Simulation summary

SiCl₃CH₂CHCH₂ on the Ni/Si-terminated (111) surface of NiSi was studied in detailed balance with unit sticking on rev-vdW-DF2 (remark: this method missed its lab check on binding energies), where its base-10 logarithm of the desorption rate constant in s⁻¹ at 200 °C equals 0.8, its base-10 logarithm of the desorption rate constant in s⁻¹ at 300 °C equals 4.0 and its base-10 logarithm of the desorption rate constant in s⁻¹ at 400 °C equals 6.2. MoCl5 adsorbed on a full inhibitor layer of ethanol (bound by EtOH + OH* → C2H5O* + H2O; 5.6 per nm²) on Cu₂O(100) with 5.6 bridging OH/nm² (model of native copper oxide) (cell footprint 1.43 nm²) was studied in rev-vdW-DF2//r2SCAN+rVV10 (remark: not checked against measurements; the adsorbed precursor is ionized, so this holds only at about one per cell), where its E_ads of the molecule (negative = bound) equals -0.85 eV. Within RPBE//r2SCAN+rVV10, the reaction GeCl4(g) → GeCl3* + Cl* (dissociative adsorption) at the two atoms of one dimer (bare Ge and bare Ge) on otherwise H-covered Si(001)-2×1 (2.36 nm² cell) (remark: not checked against measurements) is found to have an energy of adsorption before reaction, with negative values for bound states of 0.21 eV and an E(product) − E(separated reactants) of -1.40 eV. the gas-phase reaction [Ga(OEt)3]2 → 2 Ga(OEt)3 was studied in a collision-limit estimate on r2SCAN-D4//PBE0-D3(BJ) (remark: not checked against measurements), where its upper-bound log10 k(p→∞) at 200 °C, with k in s⁻¹ equals -3.0, its upper-bound log10 k(p→∞) at 300 °C, with k in s⁻¹ equals 0.9 and its upper-bound log10 k(p→∞) at 400 °C, with k in s⁻¹ equals 3.7. A surface O atom (bonded to 3 Ga; 1.5 Å below the surface's top heavy atom) of InGaZnO₄ (amorphous, bare surface) was studied in PBEsol ΔSCF on r2SCAN+rVV10 geometries (remark: its lab check passed, but had no case like this; one small patch, and a learned potential made the glass), where its vacuum-referenced O 1s core-level binding energy calibrated against one experimental peak equals 537.20 eV and its O 1s binding energy shift relative to the substrate peak equals 1.12 eV. Zr-site In in m-ZrO₂ was studied in DD-RSH-CAM (remark: this charge state isn't settled), where its In–O nearest-neighbour bond length for charge -1 equals 2.11 angstrom and its displacement of In from the lattice site in charge state -1 equals 0.05 angstrom. Al-site Ag in wurtzite AlN (P6₃mc) (charge state -2, free-carrier scattering neglected, defect concentration 1 × 10²⁰ cm⁻³, directionally averaged) was studied in HSE06 (partly with r2SCAN force constants) + T-matrix and Boltzmann transport (remark: the same calculation in r2SCAN missed its lab check on dopants that give free carriers; from a small supercell, whose images affect the defect strongly), where its κ_lat at room temperature with the defects modeled as pure mass disorder equals 147 W/m·K. Within r2SCAN+rVV10, one Ni atom on free-standing monolayer h-BN with a divacancy (where it lands) is found to have a Q_B(Ni) of 0.68 e, a Hirshfeld spin population of Ni, N↑ − N↓ of 1.36 μB, a total spin moment M_tot of 2 μB, a minimum Ni–N distance of 1.86 angstrom and a minimum Ni–B distance of 2.11 angstrom. gaseous ReO(OH) (name: hydroxooxorhenium) was studied in ωB97M-V//ωB97X-D3(BJ), where its cation energy change on optimisation from the neutral molecule's geometry equals -0.07 eV and its change in anion energy upon geometry optimization from the neutral structure equals -0.20 eV. W on Hf's site in HfZrO4 (Pc) (net spin 1 μB at charge +1 and 2 μB at charge 0) was studied in HSE (remark: the host also self-traps holes; such barriers missed their lab check, and real ones can be far lower), where its Marcus barrier for valence-band hole capture by the 0 charge state equals 1.67 eV. gaseous BH2(OH) (name: hydroxyborane) was studied in binary-encounter-Bethe (BEB) theory on Hartree-Fock orbitals with an ωB97M-V threshold (remark: not checked against measurements), where its total electron-impact ionization cross section at 12 eV equals 0.00550 Å², its total electron-impact ionization cross section at 15 eV equals 0.285 Å², its total electron-impact ionization cross section at 20 eV equals 1.10 Å², its total electron-impact ionization cross section at 30 eV equals 2.54 Å², its total electron-impact ionization cross section at 50 eV equals 3.80 Å² and its total electron-impact ionization cross section at 70 eV equals 4.16 Å². The reaction BCl3 → BCl2* + Cl* (opening one of the surface's Si-O bonds) on dehydrated a-SiO₂ (1.4 free OH nm⁻², strained and exposed Si) (lateral cell area 1.45 nm², under 10 Pa of gas) was studied in transition-state theory on HSE06-D3(BJ)//r2SCAN+rVV10 (remark: r2SCAN+rVV10 missed its lab check on sticking probabilities; one patch of a glass that a learned potential made; the slab has a lower form), where its k_B T² d ln k/dT for the reaction from the adsorbed state at 250 °C equals 0.33 eV, its lg(k/s⁻¹) for the reaction starting from the adsorbed state, 250 °C equals 10.2, its log10 of the back-reaction rate constant in s⁻¹ at 250 °C equals -1.4 and its log10 of the gross forward rate per site in s⁻¹ at 250 °C, not corrected for the reverse reaction equals 3.0. Within HISS, an O vacancy with added N near the interface of amorphous Al2O3 on amorphous InGaZnO4 (6.4 Å into the amorphous InGaZnO4 from interface 1) (remark: one site in one model; the glass itself may hold the carrier; includes a wider rearrangement of the stack; the same calculation in HSE06 missed its lab check) is found to have a (+2/-1) charge transition level above the VBM of amorphous InGaZnO₄ of 2.94 eV. Within HSE06 + Boltzmann transport with a constant mean free path, LuAgSi (P-62m) (r2SCAN structure) (remark: the same calculation in r2SCAN missed its lab check; so anisotropic that a polycrystal's value can lie far from the mean) is found to have an ordinary low-field Hall coefficient R_H for B ∥ a at 295 K (negative for electrons) of -48.1 ×10⁻¹⁰ m³/C, an ordinary part of the weak-field Hall coefficient at 295 K for H//c (R_H < 0 if electron-like) of 84.2 ×10⁻¹⁰ m³/C and a directionally averaged low-field Hall coefficient R_0 at T = 295 K of -3.97 ×10⁻¹⁰ m³/C. Within r2SCAN on HSE06 geometries, O-site F in rutile TiO₂ (charge 0, spin 1/2, about Cs symmetry, nucleus: Ti with 5 O at 1.98 to 2.04 Å and 1 F at 2.08 Å, with the most spin) (remark: hardly checked against measurements for such a metal; much of the isotropic part may be the PAW potential's error; the orbital term is left out, and may be large; in a test radical the isotropic part was over 25% off the all-electron value) is found to have an A_iso(⁴⁷Ti) of 12.8 MHz. gaseous [(GaBr3)2]⁻ (doublet, rearranged, anion of: gallium tribromide dimer) was studied in ωB97X-D3(BJ), where its Ga–Ga separation equals 2.644 angstrom and its minimum Ga-Br distance equals 2.311 angstrom. LaSi₂ (I4₁/amd) was studied in r2SCAN + defect scattering theory (remark: not checked against measurements), where its residual resistivity per at.% excess La in the dilute limit, with Si vacancies as the compensating defect equals 61.2 micro-ohm cm and its residual resistivity per at.% excess Si in the dilute limit, with La vacancies as the compensating defect equals 17.7 micro-ohm cm. A Co atom (bonded to 7 C, and to 2 Ru of the surface) of intact adsorbed CoCp(CO)2 on Ru(0001), with a quarter layer of O in hcp hollows (2×2) (coverage 0.99 per nm²) was studied in PBEsol ΔSCF on r2SCAN+rVV10 geometries (remark: its lab check passed, but had no case like this; its calibration, in a metal, may not carry over; less sure for a transition metal in a compound), where its Co 2p3/2 BE (vs. E_F, one-point calibration to experiment) equals 779.21 eV. a two-atom system of uncharged Cr and Pb in free space (most stable electronic state found, E = 0 for the dissociated atoms) was studied in scalar-relativistic ωB97M-V (remark: not checked against measurements; lacks spin-orbit coupling, which matters here), where its V(r = 1.6 Å) equals 16.58 eV, its V(r = 1.8 Å) equals 6.692 eV, its V(r = 2 Å) equals 2.266 eV, its V(r = 2.2 Å) equals 0.216 eV and its V(r = 2.4 Å) equals -0.792 eV. Within RPBE on rescaled r2SCAN geometries, an unsupported (110) film with a thickness of 0.94 nm, made of Rh (Fm3̄m) (conduction along [001] at 300 K, 7 atomic planes thick) (remark: not checked against measurements; functionals differ widely on its moments) is found to have a width-normalized ballistic conductance of 18.9 G₀/nm, a ballistic Landauer conductance per cross-sectional area G/A of 1.54 ×10¹⁵ S/m², a (G_bal/A)/(G_bal/A)_bulk of 0.660 and a conductivity normalised by its bulk value at the same constant τ of 0.395. Within r2SCAN-D4//ωB97X-D3(BJ), the gas-phase dissociative ionization e⁻ + ZnCl(OMe) → Zn(OMe) + Cl⁺ + 2 e⁻ (remark: not checked against measurements) is found to have a thermochemical onset at 0 K of 17.43 eV. a two-atom system of uncharged Kr and Mo in free space (lowest of the calculated electronic states) was studied in scalar-relativistic r2SCAN, where its E_HOMO at R = 2.2 Å equals -3.10 eV, its E_HOMO at R = 2.4 Å equals -3.40 eV, its E_HOMO at R = 2.6 Å equals -3.70 eV, its E_HOMO at R = 2.8 Å equals -3.98 eV, its E_HOMO at R = 3 Å equals -4.22 eV and its E_HOMO at R = 3.25 Å equals -4.45 eV. the dissociation of adsorbed AlF₂ into adsorbed AlF and F on W(110) was studied in RPBE//rev-vdW-DF2 (remark: this method puts whole depositions too far uphill), where its reaction energy with each species adsorbed separately equals 0.27 eV. the reaction Ir(MeCp)(chd)* + O* → Ir(chd)* + cyclo[C(CH3)(O)CHCHCHCH]* on Ir(211) (chd: 1,3-cyclohexadiene) was studied in rev-vdW-DF2 (remark: this method missed its lab check; the saddle is only one stage's, and another may be higher; a much lower path may exist; DFT didn't follow the whole path), where its barrier height from the separately adsorbed reactants equals 3.84 eV.